When the gas-phase dissociative ionization e⁻ + RhH(PF3)2 → Rh(PF3)2⁺ + H + 2 e⁻ is calculated with ωB97M-V//ωB97X-D3(BJ) (remark: not checked against measurements), the thermodynamic threshold energy at 0 K is 10.29 eV.
When the gas-phase dissociative ionization e⁻ + Ti(OMe)4(OH2) → Ti(OMe)3(OH2) + OCH3⁺ (rearranged) + 2 e⁻ is calculated with ωB97M-V//ωB97X-D3(BJ) (remark: not checked against measurements), the thermodynamic threshold energy at 0 K is 10.91 eV.
We ran r2SCAN-D4//ωB97X-D3(BJ) on the dipolar dissociation (DD) channel e⁻ + PH$_2$F → F⁻ + [PH$_2$]⁺ + e⁻ (gas phase) (remark: not checked against measurements) and found that its thermodynamic threshold energy at 0 K is 11.48 eV.
When the gas-phase reaction e + CuS → Cu⁺ + S + 2e is calculated with CCSD(T)//ωB97X-D3(BJ) (remark: not checked against measurements), the thermodynamic threshold energy at 0 K is 10.62 eV.
We ran PBE0-D3(BJ)//ωB97X-D3(BJ) on Cl⁻ formation from gaseous AlCl(OH2) by electron-induced ion-pair dissociation, leaving Al(OH2)⁺ (remark: not checked against measurements) and found that its thermodynamic threshold energy at 0 K is 6.74 eV.
When the gas-phase ion-pair formation e⁻ + AuMe(CO) → Au(CO)⁺ + CH3⁻ + e⁻ is calculated with PBE0-D3(BJ)//ωB97X-D3(BJ) (remark: not checked against measurements), the thermodynamic threshold energy at 0 K is 11.10 eV.
We ran CCSD(T)//ωB97X-D3(BJ) on the gas-phase ion-pair formation e⁻ + Fe(C6H6) → Fe⁻ + C6H6⁺ + e⁻ (remark: not checked against measurements; some of this molecule's thresholds have a large triples correction) and found that its thermodynamic threshold energy at 0 K is 10.12 eV.
When the gas-phase dissociative electron attachment e⁻ + Ti(C5Me5)(OMe)3 → Ti(C5Me5)(OMe)2⁻ + OCH3 is calculated with B2GP-PLYP-D3(BJ)//ωB97X-D3(BJ) (remark: not checked against measurements; a ground state's spin is unsure), the thermodynamic threshold energy at 0 K is 4.00 eV.
When the gas-phase dissociative ionization e⁻ + MoCl3(NCMe)2 → MoCl2(NCMe)2⁺ + Cl + 2 e⁻ (NCMe: acetonitrile) is calculated with PBE0-D3(BJ)//ωB97X-D3(BJ) (remark: not checked against measurements), the thermodynamic threshold energy at 0 K is 9.54 eV.
When the gas-phase dissociative ionization e⁻ + SiH3(OSiMe3) → SiH3 + OSiMe3⁺ (rearranged) + 2 e⁻ is calculated with CCSD(T)//ωB97X-D3(BJ) (remark: not checked against measurements), the thermodynamic threshold energy at 0 K is 11.57 eV.
We ran PBE0-D3(BJ)//ωB97X-D3(BJ) on the gas-phase DEA reaction RuHCl$_2$ + e⁻ → RuHCl⁻ + Cl (remark: not checked against measurements) and found that its thermodynamic threshold energy at 0 K is 1.78 eV.
When the gas-phase DEA reaction Si(CF$_3$)Cl + e⁻ → Si(CF$_3$)⁻ + Cl is calculated with PBE0-D3(BJ)//ωB97X-D3(BJ) (remark: not checked against measurements), the thermodynamic threshold energy at 0 K is 2.49 eV.